ordered Hf0.5Zr0.5O2 (space group Pc), substitutional W on the Hf site (WHf), polar orthorhombic phase, Hf and Zr in alternate (001) planes, charge 0, spin 1, about C1 symmetry, nucleus: Zr with 7 O at 2.04 to 2.26 Å, 3.44 Å from the atom with the most spin / hybrid DFT (HSE06) (remark: not checked against measurements) / quadrupole coupling eQVzz/h of ⁹¹Zr 20.0 MHz / field-gradient asymmetry η 0.72
monoclinic zirconia, substitutional Au on the Zr site (AuZr), charge 0, spin 1/2, about C1 symmetry, nucleus: Zr with 7 O at 2.06 to 2.25 Å, 4.77 Å from the atom with the most spin / PBEsol on HSE06 geometries (remark: this charge is never the stable one) / quadrupole coupling eQVzz/h of ⁹¹Zr -31.9 MHz / net spin on the atom (in its Voronoi cell) 0.002 electrons